Simulation summary

The (100) facet of intermetallic ZrTiZnGa (I-4m2) (film 6.2 angstroms in thickness) was studied in DFT-HSE06, where its workfunction equals 3.81 eV.
The (110) surface of Ag9Cu (Pmmm) (9.3 Å film) was studied in DFT-PBEsol, where its workfunction equals 4.54 eV.